hydroxylated monoclinic HfO2(001), with 7.6 bridging OH per nm², after replacing 1.9 OH per nm² by F, 1.05 nm² cell by r²SCAN+rVV10 => highest occupied level of the slab's upper half (relative to vacuum) -7.47 eV, lowest unoccupied level of the slab's upper half (relative to vacuum) -2.60 eV
AlN(10-10), with one F on each top Al and one H on each top N, after replacing 4.3 N per nm² by 3 F each, 0.93 nm² cell by r²SCAN+rVV10 (remark: a rebuilt layer, which a real surface needn't reach) => highest occupied level of the slab's upper half (relative to vacuum) -5.71 eV, lowest unoccupied level of the slab's upper half (relative to vacuum) -2.20 eV